Calculated properties

- vanadium ditelluride (#12): r2SCAN+rVV10 states at the Fermi level per eV per atom of its element (V 3d) 0.78, states at the Fermi level per eV per atom of its element (Te 5s) 0.008, states at the Fermi level per eV per atom of its element (Te 5p) 0.29